{"compound": "2H-CdSe (P6₃mc) doped with I at 6.25% of the Se sites (1.1×10²¹ I per cm³)", "system": "ordered neutral dopants, r2SCAN+rVV10 lattice parameters of the pristine host, spin-orbit coupling neglected", "method": "HSE06 on r²SCAN geometries", "remark": "this method missed its lab check", "optical effective mass along the c axis (undoped host, rigid bands, same electron concentration) [m0]": 0.422, "m*_opt ⊥ c (undoped host, rigid bands, same n) [m0]": 0.454}
{"compound": "gas-phase dissociation Si(CH2tBu)F3 → SiF3 + CH2tBu", "method": "CCSD(T)//ωB97X-D3(BJ)", "remark": "not checked against measurements", "dissociation energy at 0 K [eV]": 4.25}
{"compound": "wurtzite GaN", "space_group": "P63mc", "system": "In on Ga's site next to a vacancy of N, charge 0, spin 1/2, about Cs symmetry, nucleus: Ga with 4 N at 1.93 to 1.95 Å, 3.14 Å from the atom with the most spin", "method": "PBEsol on HSE06 geometries", "remark": "the isotropic part lacks core polarization", "A_iso(⁶⁹Ga) [MHz]": 87.6, "Ga-69 dipolar hyperfine constant A_dip (A∥ = A_iso + 2A_dip) [MHz]": 4.88}
{"compound": "zinc-blende GaP", "space_group": "F-43m", "system": "Pd on Ga's site", "method": "HSE06", "remark": "less sure for a partly filled d or f shell", "(+/0) CTL above the VBM [eV]": 0.36, "donor ionization energy (+/0) [eV]": 1.90, "acceptor ionization energy (0/−) [eV]": 0.64, "(0/−) CTL below the CBM [eV]": 1.62, "(−/2−) CTL above the VBM [eV]": 1.48, "(−/2−) CTL below the CBM [eV]": 0.78}
{"compound": "atomic Cl adsorbate on the Al termination of Al3Ta(110) after preadsorption of I to an areal density of 4.3 atoms/nm²", "system": "slab cell with a surface area of 1.4 nm²", "method": "r²SCAN+rVV10//rev-vdW-DF2", "remark": "the same calculation in rev-vdW-DF2 missed its lab check on clean surfaces", "chemisorption or physisorption energy (negative if bound) [eV]": -3.36, "ΔE_ads relative to the clean surface (positive = weaker adsorption) [eV]": 0.56}
{"compound": "amorphous ternary oxide containing gallium and zinc in a mole ratio of 1 to 2", "system": "Zn atom (bonded to 4 O; 3.63 Å from the defect) at interstitial H (charge -1; as H on metal; nearest metals Zn at 1.7 Å, Zn at 1.8 Å, Zn at 1.9 Å, Zn at 2.6 Å and Zn at 3.3 Å)", "method": "r²SCAN", "remark": "such values missed their lab check; a learned potential made the glass; usually not the lowest form at this charge; the sign means little, as η is near 1", "C_Q(⁶⁷Zn) [MHz]": -19.6, "asymmetry parameter of the nuclear quadrupole interaction": 0.98}
{"compound": "amorphous InGaZnO_x (In/Ga/Zn molar ratio 1/3/2)", "system": "O atom (bonded to 1 In and 2 Ga; 2.94 Å from the defect) at interstitial H (charge -1; as H on metal; nearest metals In at 1.8 Å, In at 2.3 Å, Ga at 2.4 Å, Ga at 2.7 Å and Ga at 3.1 Å)", "method": "r²SCAN", "remark": "not checked against measurements; a learned potential made the glass; usually not the lowest form at this charge; includes a lasting rearrangement of the glass; without the cell's charged background, about 0.2 eV higher per unit of positive charge; with the core hole its sign may differ", "initial-state chemical shift of the O 1s binding energy from its mean in the defect-free film [eV]": 0.18, "initial-state oxygen 1s core-electron binding energy minus that of the same atom without the defect [eV]": -0.14}
{"compound": "Si2H6 adsorbed on Si-terminated TaSi2(10-12) precovered with 9.2 Cl per nm²", "system": "slab cell with a surface area of 1.53 nm²", "method": "r²SCAN+rVV10//rev-vdW-DF2", "remark": "the same calculation in rev-vdW-DF2 missed its lab check on clean surfaces; the surface itself rearranges; the layer rearranges into a lower form than its reference; it may split as it lands; may include a further rebuilding of the surface; the layer is metastable", "chemisorption or physisorption energy (negative if bound) [eV]": -0.28}